{"formula": "Sc2TiN3", "sg": "Immm", "case": "double counting: following, bands: r2scan, kelvin: 600, wavelength: 633", "xc": "r2SCAN+DMFT at 600 K with no U on the anions", "band gap in the paramagnetic state (DMFT optics) [eV]": 0.0, "R(633 nm) from DMFT [%]": 8, "DMFT-calculated linear absorption coefficient for 633 nm light [per μm]": 11.7, "ratio of DMFT to DFT optical spectral weight up to 0.5 eV [%]": 99, "solar absorptivity of the planar metal surface from dynamical mean-field theory [%]": 50, "daylight transmittance of a 10 nm film of the metal from dynamical mean-field theory [%]": 77}
{"formula": "HgCd3Sb3As2P3", "sg": "P21", "xc": "hybrid DFT (HSE06)", "net spin moment [μ_B/atom]": 0.00}
{"formula": "CuCo2O4", "sg": "I4_1/amd", "xc": "DFT (r2SCAN)", "calculated band gap [eV]": 0.20, "measured": "CuCo2O4 (spinel, Fd-3m): optical gap = 1.38 eV (powder, direct transition, 32 nm crystallites, diffuse reflectance)"}
{"formula": "full-Heusler Fe2TaAl", "sg": "Fm-3m", "case": "temperature: 600, bands: hse06, doping: 21", "xc": "Boltzmann transport at a constant relaxation time (r2SCAN's bands fitted to HSE06's, with spin-orbit coupling)", "thermopower at 600 K for electron doping of 10²¹ cm⁻³ within the constant scattering time approximation [uV/K]": -111, "conductivity mass for n-type doping of 10²¹ cm⁻³ at 600 K [mₑ]": 0.93, "n-type Fermi surface complexity factor N_v*K* (10²¹ cm⁻³, 600 K)": 3.2, "(S²σ)_max for electron doping (CRTA, τ = 10 fs, T = 600 K) [μW/(cm K²)]": 37.4, "peak thermoelectric power factor (PF) for electrons along the most favorable axis at 600 K with a constant relaxation time of 10 fs [μW/(cm K²)]": 37.4, "best-to-worst-axis S²σ ratio at 600 K, at the electron concentration that maximises the best-axis S²σ": 1.0}
{"formula": "Heusler YPd2Sn", "xc": "DFT-PBEsol", "rigidity modulus [GPa]": 23, "modulus of elasticity [GPa]": 66}
{"formula": "GaSbS", "sg": "Pbam", "xc": "r2SCAN+rVV10", "net spin moment [μ_B/atom]": 0.00}
{"formula": "Cu2MoO4", "sg": "P2/c", "xc": "r2SCAN+U", "mean atomic volume [Å3/atom]": 12.4}
{"formula": "AgGaSnSiP4(1 0 1) surface", "sg": "I-4", "xc": "DFT (r2SCAN)", "surface energy [J/m²]": 0.90}
{"formula": "CsRbBiSb", "sg": "P2_12_12_1", "xc": "r2SCAN+rVV10", "formation enthalpy [eV atom⁻¹]": -0.54}
{"formula": "RbRhS2", "sg": "R-3m", "xc": "r2SCAN+rVV10", "formation enthalpy [eV atom⁻¹]": -0.93}
{"formula": "Rb3Ba2W2O8(AsO4)", "sg": "P2_1", "xc": "r2SCAN0", "calculated band gap [eV]": 6.33}
{"formula": "Sc3O2S2", "sg": "P-6m2", "xc": "DFT (r2SCAN)", "mean atomic volume [Å3/atom]": 14.8}
{"formula": "LiBaSb(10-11) surface", "sg": "P6_3/mmc", "xc": "r2SCAN+rVV10", "remark": "perhaps lowered by a distortion", "surface energy [J/m²]": 0.68}
{"formula": "Rb3Cd7TlIn3Sb13", "sg": "Cm", "case": "temperature: 300", "xc": "Boltzmann equation in r2SCAN+rVV10", "lattice thermal conductivity (κ_xx + κ_yy + κ_zz)/3 at 300 K (r2SCAN, BTE) [W/mK]": 0.35, "lowest directional κ_L at 300 K (r2SCAN, phonon BTE) [W/mK]": 0.33, "max-to-min anisotropy ratio of the phonon thermal conductivity at 300 K from r²SCAN BTE calculations": 1.10, "mode-averaged phonon linewidth normalized by frequency at 300 K in r2SCAN with van der Waals corrections [%]": 5.1}
{"formula": "Y2Te3", "sg": "P2/m", "xc": "rev-vdW-DF2", "formation enthalpy [eV atom⁻¹]": -1.38}
{"formula": "orthorhombic ZnGeN2", "sg": "Pna21", "xc": "GLLB-SC", "calculated bandgap E_g from the GLLB-SC potential [eV]": 3.13, "measured": "band gap = 3.3 eV (approximate value)"}